First-principles data

tetragonal RbZnAs (P4/nmm); N12; volume per atom 26.3 Å³ per atom